DFT results

| Compound | Space group | System | Functional | Remark | Ionization potential (IP) [eV] |
|---|---|---|---|---|---|
| α-Zn2BaAs2 | #62 | (101)-oriented surface, As-terminated, with Zn beneath, from the bulk band edges | r2SCAN | - | 4.16 |
| GaAgGeSe4 | #82 | (110)-oriented surface, Se-terminated, with Ge beneath, from the bulk band edges | r2SCAN+rVV10 | - | 6.06 |
| Ba3Mn2IrO9 | R-3m | (10-14) surface, ending in half a plane of O over Ba, from the bulk band edges | HSE06 | - | 5.01 |
| BiLaSrBaO6 | #2 | (1-12)-oriented surface, terminated by 2 O, with O beneath, from the bulk band edges | r2SCAN | - | 5.92 |
| Al7BN8 | #8 | (010)-oriented surface, Al3BN4-terminated, with N beneath, from the bulk band edges | r2SCAN | - | 6.24 |
| K3O3N | #108 | (310)-oriented surface, O-terminated, with a half-occupied layer of N, O, K, K and K2O2 beneath, from the bulk band edges | HSE06 | - | 3.15 |
| Dy2CdS4 | Fd-3m | (111) surface, ending in half a plane of Dy over Cd, from the bulk band edges | HSE06 | 4f levels left out | 5.29 |
| double perovskite IrCaBa2O6 | - | (100)-oriented surface, CaIrO4-terminated, with O beneath, from the bulk band edges | HSE06 | - | 5.63 |
| LaS2 | Pnma | (100) surface, ending in half a plane of S over half a plane of S, LaS, LaS and S, from the bulk band edges | HSE06 | - | 5.74 |
| SrCa2SnTe4 | P2/m | (10-1) surface, ending in CaSnTe2 over SrCaTe2, from the bulk band edges | HSE06 | - | 5.23 |
| BiScMoO6 | P-31c | (0001) surface, ending in half a plane of Bi over 3 O, from the bulk band edges | r2SCAN | - | 4.96 |
| Al2BaSb2O7 | #155 | (01-12)-oriented surface, SbO-terminated, with O beneath, from the bulk band edges | r2SCAN | - | 6.13 |
| SrVP2O8 | #12 | (001)-oriented surface, terminated by a half-occupied layer of Sr, with O beneath, from the bulk band edges | r2SCAN+U | - | 4.26 |
| FeCa2O3Cl | #129 | (100)-oriented surface, FeCa2O3Cl-terminated, with FeCa2O3Cl beneath, from the bulk band edges | r2SCAN+U | - | 5.05 |
| LaP5 | P21/m | (010) surface, ending in 2 P over P, from the bulk band edges | HSE06 | - | 5.11 |
| Na2Li2B2O5 | Cmcm | (100) surface, ending in Na2Li2B2O5 over Na2Li2B2O5, from the bulk band edges | HSE06 | - | 6.69 |
| AgBiZrS4 | Imma | (010) surface, ending in half a plane of Bi over S, from the bulk band edges | r2SCAN | - | 5.08 |
| Pb3O3H2I2 | #12 | (001)-oriented surface, I-terminated, with Pb beneath, from the bulk band edges | HSE06 | - | 6.77 |
| V2FeO4 | #88 | (101)-oriented surface, terminated by a half-occupied layer of V, with Fe beneath, from the bulk band edges | r2SCAN+U | - | 3.63 |
| SrBa2Sb2 | #14 | (100)-oriented surface, Sr-terminated, with Sb beneath, from the bulk band edges | r2SCAN+rVV10 | - | 3.64 |
| Sr3BO3P | #194 | (11-24)-oriented surface, O-terminated, with Sr beneath, from the bulk band edges | HSE06 | - | 2.55 |
| apatite-type Mn3Ba5O12F | - | (0001)-oriented surface, terminated by a half-occupied layer of Ba, with 3 O beneath, from the bulk band edges | HSE06 | - | 5.31 |
| BeZnO2 | #122 | (101)-oriented surface, terminated by a half-occupied layer of O, with Zn beneath, from the bulk band edges | HSE06 | - | 6.78 |
| BaMn2O3 | Immm | (001) surface, ending in BaO over Mn, from the bulk band edges | r2SCAN+U | - | 2.38 |
| ordered In0.5Al0.5Sb | #122 | (101)-oriented surface, terminated by a half-occupied layer of Sb, with In beneath, from the bulk band edges | HSE06 | - | 4.85 |
| Sc2(SO4)3 | R-3c | (10-14) surface, ending in ScO2 over O, from the bulk band edges | r2SCAN | - | 7.64 |
| Ga2GeO4 | #40 | (010)-oriented surface, terminated by 2 Ga, with 3 O beneath, from the bulk band edges | r2SCAN | - | 6.41 |
| Mg3Te2Se | #9 | (101)-oriented surface, Mg-terminated, with MgTe2Se beneath, from the bulk band edges | r2SCAN+rVV10 | - | 6.15 |
| ZnInCrS4 | Imma | (110) surface, ending in half a plane of Zn over S, from the bulk band edges | r2SCAN | - | 6.14 |
| RbVO3 | Pbcm | (100) surface, ending in Rb over O, from the bulk band edges | HSE06 | - | 6.17 |
| SnAg2BaSe2S2 | #5 | (10-1)-oriented surface, SeS-terminated, with Ag beneath, from the bulk band edges | HSE06 | - | 5.07 |
| MgCl2·H2O | #62 | (102)-oriented surface, terminated by a half-occupied layer of Cl, with Cl beneath, from the bulk band edges | r2SCAN+rVV10 | - | 8.34 |